Simulation summary

- amorphous Al2O3 on the (-201) surface of β-Ga2O3, Ga atom (bonded to 1 H at 1.75 Å and 3 O at 1.79 to 1.83 Å; bonded to the added H; 0.5 Å into the β-Ga2O3 from the interface) at an O vacancy with added H (charge +1; 1.0 Å into the β-Ga2O3 from the interface) in a stack: PBEsol ΔSCF on HSE06 geometries (remark: atoms' shifts narrowly missed their lab check; one small model of the interface; the glass has partly ordered) Ga 2p binding energy shift with respect to the same atom without the defect 0.71 eV, Ga 2p initial-state shift referenced to the same atom without the defect 1.02 eV, final-state relaxation contribution to the Ga 2p BE shift vs. the same atom with no defect -0.31 eV
- HfZrO4 (Pc), vacancy of Hf next to a vacancy of O, polar orthorhombic phase, Hf and Zr in alternate (001) planes, charge -1, spin 1/2, on the O site with 2 Hf and 1 Zr at a mean 2.11 Å, about C1 symmetry: PBEsol on HSE06 geometries (remark: this charge is never the stable one) total hafnium spin population 0.00 electrons, total oxygen spin population 1.02 electrons, total zirconium spin population -0.02 electrons
- clean Cu(111) surface, reaction [I]* + Hf(NMe2)4 → NMe2* + [I]Hf(NMe2)3 (Hf(NMe2)4 = tetrakis(dimethylamido)hafnium) at a full inhibitor layer of iodoethane (bound by EtI → C2H5* + I*; 2.7 per nm²), less one molecule per cell,, lateral cell area 1.48 nm², under 10 Pa of gas: transition-state theory on optB88-vdW//r2SCAN+rVV10 (remark: not checked against measurements; with estimated vibrations) log10 of the net rate per site in s⁻¹ at 150 °C, ignoring competing reactions -6.6, log10 of the net rate per site in s⁻¹ at 250 °C, ignoring competing reactions -6.3, log10 of the net rate per site in s⁻¹ at 350 °C, ignoring competing reactions -6.1
- amorphous multicomponent oxide with In, Ga and Zn cations in a mole ratio of 1:1:2, O atom (bonded to 1 In and 2 Zn; 3.35 Å from the defect) at interstitial H (charge -1; as a hydroxyl; nearest metals Zn at 2.5 Å, In at 2.6 Å, Zn at 2.6 Å, Zn at 2.9 Å and Zn at 3.0 Å): r²SCAN (remark: such values missed their lab check; a learned potential made the glass; it may ionize in a larger cell; metals trap two of the electrons, and in HSE06 such forms are almost never as stable as charge +1; includes a lasting rearrangement of the glass) nuclear quadrupole coupling constant C_Q of ¹⁷O -3.31 MHz, quadrupolar asymmetry 0.67